Calculated properties

Formula & Symmetry & System & Functional & Remark & ²⁹Si Fermi contact term [MHz] & A$_{dip}$(²⁹Si) (A∥ = A$_{iso}$ + 2A_dip) [MHz] \\
\hline
4H-SiC & - & $\mathrm{B_{Si}}$–$\mathrm{S_{C}}$ complex, 4H polytype, charge 0, spin 1/2, on the hexagonal site of C and the hexagonal site of Si, about Cs symmetry, nucleus: Si with 4 C at 1.88 to 1.89 Å, 5.65 Å from the atom with the most spin & DD-PBE0 on HSE06 geometries & the cell is far too small for this state; sensitive to the k-mesh; rough, as it's sensitive to the k-mesh; the isotropic part lacks core polarization & -28.9 & -0.83 \\
diamond cubic Si & Fd-3m & Zn on Si's site next to interstitial Co, charge -1, spin 1, about C3v symmetry, nucleus: Si with 4 Si at 2.34 to 2.39 Å and 1 Co at 2.48 Å, 2.48 Å from the atom with the most spin, mean of 3 alike & PBEsol on HSE06 geometries & the isotropic part lacks core polarization & -1.25 & -0.61 \\